First-principles data

Q: What does DFT-PBEsol give for the (10-10) surface of Ti2FeAl3 (space group P63/mmc) (4.4 Å film)?
A: The average nearest-neighbor distance ⟨dNN⟩ is 2.467 Å, the film thickness (nucleus to nucleus) is 2.919 Å and the separation of the closest pair of atoms is 2.444 Å.

Task: estimate the DFT-PBEsol result for the (101̄0) facet of MgLaCu (space group #189) (film thickness 6.6 Å).
Answer: DOS near EF (about ±0.2 eV) 0.963 states/eV per atom

Task: estimate the DFT-r2SCAN result for the (100) facet of Ti₃Sn (space group #139) (film thickness 4.0 Å).
Answer: surface energy σ 1.7 J/m^2

Q: What does r2SCAN+rVV10 give for a neutral Sc vacancy (13-fold site) in Sc4NiIn3 (space group P4/mmm) (32-atom cell)?
A: The DOS near EF (about ±0.4 eV) is 0.559 states/eV per atom, the electron spin polarization in an energy window around EF is 20.46 % and the largest local magnetic moment (spin contribution) is 0.499 Bohr magnetons.

Task: estimate the rVV10 result for an isolated sheet of Mn₂CoO₆ (space group #12) (1-layer) (remark: not the ground state).
Answer: formation enthalpy -1.5 eV per atom

Task: estimate the DFT-r2SCAN result for the (112̄0) facet of YCu₃P₂ (space group #164) (film thickness 3.9 Å).
Answer: surface energy σ 1.0 J/m^2

Q: What does r2SCAN+SOC give for scheelite LiYF₄?
A: The formation enthalpy is -4.1 eV per atom.

Task: estimate the DFT-PBEsol result for BaSr₅N₃H₃ (space group #157).
Answer: conduction-band effective mass 0.62 m0

Q: What does DFT-HSE06 give for TiRhSi (space group #62)?
A: The DOS near EF (about ±0.4 eV) is 0.557 states/eV per atom.

Task: estimate the DFT-HSE06 result for a lutetium dopant on a palladium site (site 1 of 2) in TiAl3-type Pd₃In (doped with 4.17% lutetium).
Answer: DOS near EF (about ±0.4 eV) 0.265 states/eV per atom

Task: estimate the PET-MAD-S 1.6 (machine-learned potential) result for a phosphorus dopant on a bismuth site in NiBiTe (space group #156) (1 of 9 replaced).
Answer: substitution energy E_sub 0.3 eV

Task: estimate the DFT-r2SCAN result for the (100) facet of PtCu₂Al (space group #119) (film thickness 7.5 Å).
Answer: surface energy σ 1.8 J/m^2

Q: What does DFT-r2SCAN give for ordered Ba₀.₂₅Sr₀.₇₅RhCoSn₂ (space group #107)?
A: The average volume per atom is 21 Å³ per atom.

Q: What does AM05 give for Pt6Al8Si (space group R-3)?
A: The DOS near EF (about ±0.4 eV) is 0.183 states/eV per atom.

Q: What does rVV10+U give for UOTe (space group P4/nmm)?
A: The largest local magnetic moment (spin contribution) is 1.723 Bohr magnetons.
Experiment gives it an ordered moment of 2.7 μB (for U, 78 K).

Task: estimate the DFT-PBEsol result for MgCrIn₅ (space group #123).
Answer: DOS near EF (about ±0.4 eV) 0.484 states/eV per atom and largest local magnetic moment (spin contribution) 3.260 Bohr magnetons

Task: estimate the r2SCAN+SOC result for B2 IrAl.
Answer: DOS near EF (about ±0.4 eV) 0.299 states/eV per atom

Q: What does DFT-HSE06 give for a (11-20) film of Ti2GaN (about 9 Å thick (on the ordered crystal's own axes), with Fe for the outermost Ti) (remark: doubtful)?
A: The workfunction is 4.2 eV.

Q: What does optB88-vdW give for a neutral vacancy on the vanadium sublattice in TaV₂Si₆ (space group #21) (periodic cell with 36 atoms)?
A: The DOS near EF (about ±0.4 eV) is 0.383 states/eV per atom.

Q: What does DFT-PBEsol give for a strontium dopant on a potassium site (site 1 of 2) in K₂TlAsCl₆ (space group #146) (1 of 6 replaced)?
A: The substitution energy E_sub is -0.5 eV.

Task: estimate the vdW-DF2 result for the (110) surface of Hf4CN (space group I41md) (8.0 Å film).
Answer: DOS near EF (about ±0.2 eV) 0.757 states/eV per atom

Q: What does SevenNet-0 (machine-learned potential) give for a neutral vacancy on the indium sublattice in Ni₄AgIn (space group #216) (24-atom cell, μi = μi(pure element)) (remark: not the ground state)?
A: The defect formation energy is 2.0 eV.

Q: What does DFT-HSE06 give for Cu₃AsSe₄ (space group #215)?
A: The DOS near EF (about ±0.4 eV) is 0.201 states/eV per atom, the Hill-averaged shear modulus GH is 25.84 GPa, the VRH Young's modulus is 68.35 GPa, the single-crystal elastic constant C11 is 85.59 GPa, the single-crystal elastic constant C12 is 53.63 GPa and the single-crystal elastic constant C44 is 35.65 GPa.
As measured, Cu3AsSe4 (I-42m) has a shear modulus of 25.2 GPa (298 K, ultrasound) and a Young's modulus of 70 GPa (298 K).

Q: What does DFT-r2SCAN give for ordered Al₀.₅Ga₁.₅GeO₅ (space group #8) (remark: doubtful)?
A: The directionally averaged hole effective mass (harmonic mean) is 1.719 m0.

Task: estimate the r2SCAN+SOC result for the (112̄0) facet of FrRuF₆ (space group #166) (film thickness 4.1 Å).
Answer: magnetic moment per atom 0.4 μB per atom

Q: What does DFT-r2SCAN give for a neutral Sc-on-Pd antisite (site 3 of 4) in ScPd9Ag2 (space group P4/mmm) (24-atom cell, from the pure elements)?
A: The defect formation energy is -2.6 eV.

Task: estimate the DFT-HSE06 result for ordered Cd₀.₈Hg₀.₂S₀.₆Se₀.₄ (space group #44).
Answer: formation enthalpy -0.6 eV per atom

Task: estimate the DFT-PBEsol result for a lanthanum dopant on a strontium site (next to 4 P and 3 Pt) in Sr₄Pt₃P (space group #25) (1 of 16 replaced).
Answer: DOS near EF (about ±0.4 eV) 0.380 states/eV per atom

Task: estimate the OFR2 result for a neutral silicon self-interstitial in CaPt₄Si₂ (space group #136) (28-atom cell, μi = μi(pure element)) (remark: doubtful: it includes the strain energy of another functional's geometry).
Answer: defect formation energy 1.6 eV

Q: What does PET-MAD-S 1.6 (machine-learned potential) give for La₄AsTe₃ (space group #139)?
A: The Hill-averaged shear modulus GH is 25.89 GPa, the VRH Young's modulus is 67.76 GPa, the single-crystal elastic constant C11 is 148.4 GPa, the single-crystal elastic constant C12 is 15.54 GPa, the single-crystal elastic constant C13 is 17.90 GPa and the single-crystal elastic constant C33 is 132.8 GPa.

Task: estimate the DFT-HSE06 result for a neutral vacancy on the phosphorus sublattice (next to 1 Al and 3 In) in In₂AlP₃ (space group #21) (periodic cell with 24 atoms) (remark: doubtful).
Answer: theoretical largest eigenvalue gap in the neighborhood of the Fermi level 0.752 eV, net spin magnetic moment per cell 0.255 Bohr magnetons and largest local magnetic moment (spin contribution) 0.029 Bohr magnetons

Task: estimate the r2SCAN+D4 result for Ag₂S (space group #19) (remark: doubtful: it includes the strain energy of another functional's geometry).
Answer: formation enthalpy -0.2 eV per atom
In the lab, Ag2S (P21/c) shows a formation enthalpy of -32.6 kJ/mol, or -0.113 eV/atom.